Calculated properties

crystal	case	functional	remark	result
Si DB backed by three C atoms near the 4H-SiC(11-20)/SiO2 interface	0.8 Å into the 4H-SiC from interface 2, total charge 0, reaction: Si-H → bare Si + H in a nearby bond	hybrid DFT (HSE06)	one path at one site in one model; the bonds that change differ from those named; an end point may not be fully relaxed; a higher saddle may be missing; more than one step, with one saddle converged; this method missed its lab check	E_TS − E_IS 4.17 eV
Si dangling bond back-bonded to three O atoms near the SiO2/Si(111) interface	4.8 Å into the amorphous SiO2 from interface 2, total charge 0, reaction: Si• + H2 → Si-H + H	HISS	one path at one site in one model; the same calculation in HSE06 missed its lab check	E_TS − E_IS 0.38 eV; activation energy for the reverse reaction, E_a,r 0.32 eV; ΔE = E_final − E_initial 0.07 eV